Q: What does HSE give for the Li<sub>Mg</sub>–v<sub>Mg</sub> pair in magnesium oxide (charge -1, spin 1, about C2v symmetry, nucleus: Li with 6 O at 2.08 to 2.24 Å, part of the defect, 2.22 Å from the atom with the most spin)?
A: The principal ⁷Li hyperfine value (smallest in size) is 0.10 MHz, the principal ⁷Li hyperfine value (middle in size) is -0.48 MHz and the principal ⁷Li hyperfine value (largest in size) is -3.46 MHz.